Computed values

- SrPdP2O7 (space group Imma): r2SCAN a-axis hole effective mass 0.33 mₑ
- Sc2VC2 (space group C2/c): r2SCAN CIELAB lightness L* 66, CIELAB a* -1, b* coordinate in CIELAB colour space -6, C*ab 6